Crystal; Functional; Result
C for Si in plane 4 (site 2, with 4 Si as neighbours) at a contact of amorphous Ti0.50Si0.50 on Si, sample 26; DFT (r2SCAN); "ΔV on dopant incorporation -15.7 Å³; post-dopant-removal residual energy 0.0019 eV; absolute residual ΔV after dopant removal 0.034 Å³"
O on Al–Mo–Al(111); RPA (GPAW); differential adsorption energy of oxygen on going from 1/2 to 1 monolayer -5.23 eV
a Σ3(112) grain boundary in Mo with O in hole 1 and C in hole 3; LDA (CP2K, on a learned potential's structure); resistance-area product 1.904 fΩ m²
Se_Si in the film at the a-Ti0.50Si0.50/Si interface (sample 1, site 2, neighbors: 5 Ti, 3 Si); DFT (r2SCAN); "ΔV on dopant incorporation 6.66 Å³; post-dopant-removal residual energy 0.00058 eV; absolute residual ΔV after dopant removal 0.20 Å³"